DFT results

Compound; Space group; System; Method; Remark; Density of electronic states g(E) within roughly 0.2 eV on either side of the Fermi level [states/eV per atom]
MgIn2Ga2; P4/mbm; (100) surface, 7.2 Å film; GGA-PBEsol; doubtful; 0.399
monoclinic Y6AsN2S2 (110); C2/m, monoclinic; film 10.6 angstroms in thickness; r²SCAN; -; 0.432
orthorhombic nickel hafnium arsenide NiHfAs2 (001); Pnma, orthorhombic; film 6.5 angstroms in thickness; TASK; -; 0.545
Hf4Ru3Ir; I4/mmm; (100) surface, 4.6 Å film; HISS; -; 0.453